Calculated properties

rev-vdW-DF2 run on substitutional Ru at the Si site 3.0 Å below the Co/Si-terminated CoSi(100) surface (remark: this method missed its lab check on pure metals; the clean slab may be magnetic) finished: Ru-for-Si substitution energy vs. solid ruthenium and silicon = 2.61 eV
r2SCAN + spin-orbit coupling + Boltzmann transport with a constant relaxation time run on YPtAs (P6₃/mmc), geometry optimized at the r²SCAN level (remark: the same calculation in r2SCAN missed its lab check on Hall coefficients for a constant mean free path; so anisotropic that a polycrystal's value can lie far from the mean) finished: ordinary Hall coefficient R0 at 295 K in a weak field parallel to a (negative for electron-like carriers) = -5.08 ×10⁻¹⁰ m³/C, ordinary Hall coefficient R0 in the low-field limit (T = 295 K, H ∥ c, negative for electrons) = 21.6 ×10⁻¹⁰ m³/C, ordinary Hall coefficient R0 in the weak-field limit at 295 K, averaged over directions (negative for electron-like carriers) = 3.82 ×10⁻¹⁰ m³/C